Task: estimate the PET-OMat-S (machine-learned potential) result for HgCuSTe in R3m.
Answer: lowest Γ-point phonon frequency excluding acoustic modes (imaginary reported as negative) 24.29 cm⁻¹

Q: What does PBE give for FeVO4 (iron(III) vanadate) in Cmmm?
A: The magnetic moment is 0.25 μ_B/atom.